DFT results

Au2 In1 La3 Mg3 in P31m, No. 157; DFT-r2SCAN; D(E) averaged from about 0.4 eV below to about 0.4 eV above EF: 0.714 states/eV per atom
Ni1 Pt2 Si3 Ti3(010) surface in Imm2, No. 44, 12.2 Å thin film; DFT-r2SCAN; electron affinity χ: 4.10 eV
Co8In in I4/mmm, (001) surface, 3.6 Å film; DFT-r2SCAN; total magnetic moment per atom: 1.67 μB/atom
F6 In1 Mo1 Zn1 in P312, No. 149, neutral native indium interstitial, 27-atom simulation cell; DFT-PBEsol; displacement d_max of the most displaced host atom: 3.055 Å
Bi2 Mg1 O6 in P42/mnm, No. 136, nickel-on-bismuth substitution, on 1 of 8 sublattice sites; r²SCAN+rVV10; substitution energy E_sub: 3.11 eV
Co3 Fe1 Sc1 Zr3 in C2/c, No. 15; DFT-PBEsol (remark: doubtful: it relaxed to a cell whose proportions differ from the given one's by over 8%); mean atomic volume: 15.3 Å3/atom
Co1 Mn3 Si2 V2 in R3m, No. 160; PBEsol+DMFT; maximum PM-phase persistent d-shell moment: 0.105 Bohr magnetons; maximum equal-time d-shell moment: 1.807 Bohr magnetons; effective mass enhancement: 1.262
CaAuZnGa2 in Imm2, neutral Au-on-Ga antisite (4-fold site), 25-atom cell, from the pure elements; r²SCAN+SOC (remark: doubtful: it includes the strain energy of another functional's geometry); defect formation enthalpy ΔHf: 0.00 eV